Calculated properties

ordered SnSe0.5Te0.5, two-dimensional crystal, +2% in-plane biaxial strain; HSE06; calculated bandgap: 1.44 eV
orthorhombic Ba4NiTaO8 (space group Cmmm); B3PW91; calculated bandgap: 2.12 eV
monoclinic GaAl6NSb6 (space group Cm); HSE06; calculated bandgap: 0.00 eV
C24H16F4I2N2 (space group P-1), +1.2% uniaxial strain along [010]; HSE06+D3(BJ); calculated bandgap: 4.18 eV
trigonal MgPbZn4Te6 (space group P3m1); LDA; calculated bandgap: 0.75 eV
monoclinic BaTiS4 (space group C2/c), (100)-plane biaxial strain: +1%; HSE06; calculated bandgap: 2.25 eV
hexagonal delafossite ScCuO2; HSE06; calculated bandgap: 3.72 eV [experiment: ScCuO2 (phase not stated): band gap = 3.5 eV]
LuInCr2O8 (space group P-3m1); DSH; calculated bandgap: 2.96 eV